Computed values

| Crystal | Symmetry | System | Theory | Remark | Result |
|---|---|---|---|---|---|
| Cr(NH3)3(OH)(H2O)2²⁺ (aq) | - | octahedral quartet, three unpaired electrons | ωB97M-V/SMD//B3LYP-D4 with 12 explicit outer waters | - | total intrinsic atomic orbital charge on the outer waters 0.24 e |
| SiO2/Si0.75Ge0.25(110) strained to Si | - | Si dangling bond (backed by three Si, a centre of the Pb family) with added F near the interface, depth in Si0.75Ge0.25 = 1.0 Å, relative to interface 1 | r2SCAN | one site in one model; the site was built around H, so may be tight; a lower structure may be missing; not checked against measurements | passivation reaction energy (negative if exothermic) exchanging atoms with F2 molecules (Fermi level at mid-gap of Si0.75Ge0.25) -4.90 eV; passivation reaction energy (negative if exothermic) from HF, releasing 1/2 H2 (Fermi level at mid-gap of Si0.75Ge0.25) -2.08 eV |
| amorphous TiO2 surface bearing 4.1 OH groups per nm² | - | HfCl4 adsorbed on a full inhibitor layer of (dimethylamino)trimethylsilane (bound by SiMe3(NMe2) + H* → SiC3H9* + C2H7N; 3.4 per nm²), 1.46 nm² supercell | transition-state theory on HSE06-D3(BJ)//r2SCAN+rVV10 | not checked against measurements; it binds more strongly between the inhibitors; one patch of a glass that a learned potential made; rates may be too high at low temperature; with estimated vibrations | log10 of the rate constant of molecular desorption in s⁻¹ (150 °C) 11.0; log10 of the rate constant of molecular desorption in s⁻¹ (250 °C) 12.1; log10 of the rate constant of molecular desorption in s⁻¹ (350 °C) 12.8 |
| CF3C(O)CC(CF3)O* → CF2C(O)CC(CF3)O* + F* on Cu(111) | - | - | optB88-vdW//rev-vdW-DF2 | not checked against measurements | reaction energy (each species adsorbed separately) 0.58 eV |
| 4H-SiC | P6_3mc | Si-vacancy-assisted migration of Si-site Te, path: the lowest for long-range travel within one plane, charge +1 | DD-r2SCAN | a rival form or path lies close; not checked against measurements | migration volume (positive if pressure raises the barrier) 12.1 Å³ |
| reaction Rh(hfac)(CO)2(g) + 7 H2O(g) → Rh(s) + CF3CHO(g) + 5 CO2(g) + 11/2 H2(g) + 3 HF(g) | - | hfac: hexafluoroacetylacetonate | CCSD(T) with measured sublimation enthalpies | - | reaction enthalpy at 298 K 0.24 eV |
| the gas-phase oxidative addition W(CO)5 + SiH2Cl2 → WH(SiHCl2)(CO)5 | - | - | ωB97M-V//ωB97X-D3(BJ) | this method missed its lab check on transition metals' reaction enthalpies; the bond is only partly broken in the product | reaction enthalpy at 298 K -104.2 kJ/mol; Gibbs energy of reaction at 100 °C and 1 bar -41.1 kJ/mol; Gibbs energy of reaction at 200 °C and 1 bar -23.2 kJ/mol; Gibbs energy of reaction at 300 °C and 1 bar -5.4 kJ/mol; Gibbs energy of reaction at 400 °C and 1 bar 12.4 kJ/mol |
| N on O's site in amorphous In-Ga-Zn oxide (In:Ga:Zn = 1:3:2) | - | at an O site originally bonded to Ga at 1.86 Å, Ga at 1.87 Å, Ga at 2.19 Å, In at 2.30 Å | DD-PBE0 | a learned potential made the glass; not checked against measurements, and a related check on crystals missed; a single hole may be bound too weakly; one site in one model | transition level below conduction band (0/-1) 1.87 eV; transition level above valence band (0/-1) 2.03 eV |
| AlN (wurtzite), Zn content 16.7% and Hf content 16.7% of cation sites | - | (0001) film, εxx = εyy = -1%, single SQS cell (Al32Zn8Hf8N48) | PBEsol | the same calculation in r2SCAN+rVV10 missed its lab check | optical permittivity perpendicular to c 5.54; optical permittivity along c 5.81 |
| clean TiN(100) | - | removal of one surface atom as Ti(g), 0.71 nm² surface cell | rev-vdW-DF2//r2SCAN+rVV10 | not checked against measurements; an upper bound | removal energy (at the easiest site found, with any ligands taken from the surface) 9.17 eV |
| gaseous CBr⁺ | - | singlet, cation of: bromomethylidyne radical | ωB97X-D3(BJ) | - | Hirshfeld charge on the C atom 0.33 e; Hirshfeld charge on the Br atom 0.67 e |
| metathesis reaction In(CH3)3 + Al(CH3)2Cl → In(CH3)2Cl + Al(CH3)3 in the gas phase | - | - | ωB97X-D3(BJ) | - | reaction entropy at 298 K and 1 bar -12.5 J/(mol K); zero-point contribution to the reaction enthalpy 0.4 kJ/mol |
| gallium zinc oxide (amorphous, 2 Ga per 1 Zn) | - | Ga atom (neighbours O at 1.87, 1.87 and 1.87 Å; nearest metal Ga at 2.75 Å; 4.92 Å from the defect) with the most spin in its sphere at an O vacancy (charge +1; the missing O was bonded to 3 Ga; nearest metals Ga at 1.5 Å, Ga at 2.2 Å, Ga at 2.6 Å, Zn at 3.3 Å and Ga at 3.3 Å) | LAK on r2SCAN geometries | not checked against measurements; a learned potential made the glass; the isotropic part lacks core polarization; this form is never the stable one in HSE06 | isotropic ⁶⁹Ga hyperfine coupling 1557 MHz; principal ⁶⁹Ga hyperfine value (smallest in size) 1490 MHz; principal ⁶⁹Ga hyperfine value (middle in size) 1490 MHz; principal ⁶⁹Ga hyperfine value (largest in size) 1690 MHz |
| Cu substituting for Al at the metastable form of the coincidence interface of Al-terminated θ-CuAl2(001) with Ta-terminated WC-type TaN(0001) | - | 1 antisite/1.08 nm², 3:15 surface-cell match, twist angle 15°, strain in TaN of 0.1% and -3.7% | r2SCAN | not checked against measurements; an idealized interface, with no sites tried inside the TaN; the clean interface may be only metastable | segregation energy from a substitutional site in bulk CuAl2 (negative if bound) (most stable site) -0.24 eV |
| amorphous InGaZnO4 quenched at 3 K/ps | - | Zn atom (bonded to 4 O; 3.68 Å from the defect) at an O vacancy (charge +2; the missing O was bonded to 3 In and 1 Zn; nearest metals In at 2.2 Å, In at 2.3 Å, In at 2.6 Å, Zn at 2.7 Å and Ga at 3.1 Å) | r2SCAN | such values missed their lab check; a learned potential made the glass | quadrupole coupling C_Q of ⁶⁷Zn 17.4 MHz; field-gradient asymmetry η 0.89 |
| Σ59(553)[1-10] symmetric tilt GB in fcc Au | - | - | r2SCAN | not checked against measurements | work of separation to the crystal's plain, relaxed faces 1.53 J/m²; work of cleaving the perfect crystal on the boundary's planes 1.88 J/m² |
| Al | - | Si_{Al} | r2SCAN | the same calculation in PBEsol missed its lab check | relaxation volume -2.5 Å³; slope of the formation energy with tensile biaxial strain in the (111) plane 17 meV/%; slope of the formation energy with tensile strain under uniaxial stress along [100] 5 meV/% |
| bare (010) surface of NiSi (space group Pnma, b < a and b < c) | - | surface Si atom (bonded to 4 Ni and Si, and to O of the adsorbate; 0.1 Å below the adsorbate-free surface's top heavy atom; one of 2 alike) beside intact adsorbed hexafluoroacetylacetone (enol), areal coverage of 0.89 per square nanometer | r2SCAN ΔSCF on r2SCAN+rVV10 geometries | its lab check passed, but had no case like this; the thin slab distorts; the surface is metastable, as it has a lower form | core-level Si 2p3/2 binding energy (from the Fermi level, calibrated to one measured line) 100.04 eV; core-level Si 2p3/2 binding-energy shift (relative to the substrate's own line) 0.47 eV; initial-state part of the Si 2p3/2 shift (relative to the substrate's own line) 0.35 eV; final-state (screening) part of the Si 2p3/2 shift (relative to the substrate's own line) 0.12 eV |
| monoclinic HfO2 | P21/c | As on Hf's site, charge 0, spin 1/2, about C1 symmetry, nucleus: O with 3 Hf at 2.13 to 2.23 Å and 1 As at 2.28 Å, 2.28 Å from the atom with the most spin | r2SCAN on HSE06 geometries | this charge is never the stable one | quadrupole coupling eQVzz/h of ¹⁷O -2.47 MHz; net spin on the atom (in its Voronoi cell) 0.128 electrons |
| hydrogenated amorphous silicon carbonitride (SiCN:H) with 39% H (modelled as Si36N22C28H54) | - | reaction Si-CH3 + H2O → Si-OH + CH4 of one molecule with one Si-CH3 bond, at one 1.87 Å bond picked as typical, with the attacked Si bonded to 2 N and 2 C, and the leaving C to 3 H and 1 Si at angles of 110°, 111° and 113° to the bond | PBE0-D3(BJ) on r2SCAN+rVV10 geometries | the same calculation in r2SCAN+rVV10 missed its lab check on reaction energies; the glass is a bond-switching model | reaction energy (from the free gas and the empty glass, with the by-product removed to the gas, negative if favourable) -1.07 eV |
| Si2N2O | Cmc21 | F on O's site next to a vacancy of N, charge +1, spin 1/2, about C1 symmetry | DD-PBE0 on HSE06 geometries | this charge is never the stable one | net spin on all the F atoms 0.02 electrons; net spin on all the N atoms 0.19 electrons; net spin on all the O atoms 0.08 electrons; net spin on all the Si atoms 0.72 electrons |
| Li2AuSn | F-43m | DFT-r2SCAN optimised crystal structure | r2SCAN | - | ballistic conductance per area (across the (001) plane) 0.626 ×10¹⁵ S/m²; ballistic conductance per area (across the (110) plane) 0.621 ×10¹⁵ S/m²; ballistic conductance per area (across the (111) plane) 0.634 ×10¹⁵ S/m² |
| dissociative attachment process e + TeF2 → F + TeF⁻ in the gas phase | - | - | PBE0-D3(BJ)//ωB97X-D3(BJ) | not checked against measurements | thermochemical threshold energy at 0 K 1.45 eV |
| amorphous Si3N4 with 4.3×10¹⁴ cm⁻² NH2 and 4.3×10¹⁴ cm⁻² NH | - | reaction N-H* + Hf(OiPr)4 → N-Hf(OiPr)3* + iPrOH (Hf(OiPr)4 = tetraisopropoxohafnium) at a full inhibitor layer of acetylacetone (enol) (bound by Hacac + NH2* → C5H7O2* + NH3; 3.4 per nm²), A = 1.16 nm², P = 10 Pa | transition-state theory on r2SCAN+rVV10 | not checked against measurements; crowded by its periodic images; from a constrained structure, not a true saddle; its edge-sharing tetrahedra may be unusually reactive; one patch of a glass that a learned potential made; the final products' energy is unknown; the slab has a lower form; with estimated vibrations | log10 of the net rate per site in s⁻¹, ignoring competing reactions (150 °C) -53.7; log10 of the net rate per site in s⁻¹, ignoring competing reactions (250 °C) -44.6; log10 of the net rate per site in s⁻¹, ignoring competing reactions (350 °C) -38.4 |